Computed values

According to r²SCAN ΔSCF, an In atom (with a share of the trapped electrons; neighbours O at 2.14, 2.14, 2.39 and 2.46 Å; nearest metal Zn at 2.60 Å; 1.85 Å from the defect) at an O vacancy holding one H (charge -1; as H on metal; the missing O was bonded to 2 In and 2 Zn; nearest metals Zn at 1.6 Å, In at 1.9 Å, Zn at 2.3 Å, In at 2.8 Å and Zn at 3.5 Å) in amorphous 1:1:2 indium-gallium-zinc oxide (remark: not checked against measurements; a learned potential made the glass; metals trap two of the electrons, and in HSE06 such forms are almost never as stable as charge +1; without the cell's charged background, about 0.2 eV higher per unit of positive charge) has an In 3d core-level binding energy shift relative to the In average in the defect-free film of -0.41 eV. According to r²SCAN+rVV10, a freestanding (010)-oriented antipolar Pbca ZrO2 thin film with a thickness of 6 cation layers (hkl in the 10.1 × 5.3 × 5.1 Å cell setting, O → 2 F substitution at a coverage of 2 per 51 Å² on each surface) (remark: not checked against measurements; the k-mesh can miss a band edge) has a χ (bulk CBM, two-surface average) of 3.96 eV.